HfNbRuN3 (space group P312, No. 149) by r2SCAN+rVV10 -> energy of formation -0.9 eV per atom
Ag2Cu2TiSe4 (space group I-42m, No. 121) by PBEsol -> energy of formation -0.5 eV per atom
Mg2IrAl3 (space group P6_3/mmc, No. 194) by LDA (remark: doubtful: it includes the strain energy of another functional's geometry) -> energy of formation -0.4 eV per atom
Pt2AgSn (space group Fm-3m, No. 225) by SCAN -> energy of formation -0.2 eV per atom
FrOsF6 (space group R-3m) by MS0 -> energy of formation -2.1 eV per atom
SrLaRh2N2 (space group P-4m2, No. 115) by vdW-DF-cx (remark: doubtful: it includes the strain energy of another functional's geometry) -> energy of formation -1.0 eV per atom
Mg2LaAs2 (space group P-3m1, No. 164) by MS-PBEl -> energy of formation -1.0 eV per atom
HfSiO4 (space group I4_1/amd, No. 141) by SevenNet-l3i5 (machine-learned potential) -> energy of formation -3.2 eV per atom [measured: formation enthalpy = -2050.6 kJ/mol (hafnon (zircon structure), 298 K, drop solution calorimetry)]